Simulation summary

Sb_5 cluster on β-Si$_{3}$N$_{4}$(10-10) with 4.5 NH$_{2}$ and 4.5 NH groups per nm², lowest heaped or upright form by r2SCAN+rVV10 -> shortest Sb-Sb distance in the cluster 2.83 Å, d$_{min}$(H_surf) 2.99 Å, cluster net charge from Bader analysis 0.05 e, sum of the Hirshfeld spin moments of the cluster atoms 1.0 Bohr magnetons, E$_{adh}$ (vs. isolated cluster at its as-adsorbed geometry, positive if bound) 0.83 eV
antimony cluster (n = 4) on a bare GaAs(110) substrate, lowest flat-lying form by r2SCAN+rVV10 -> shortest Sb-Sb distance in the cluster 2.89 Å, d$_{min}$(As_surf) 2.63 Å, cluster net charge from Bader analysis 0.22 e, sum of the Hirshfeld spin moments of the cluster atoms 0.0 Bohr magnetons, E$_{adh}$ (vs. isolated cluster at its as-adsorbed geometry, positive if bound) 5.58 eV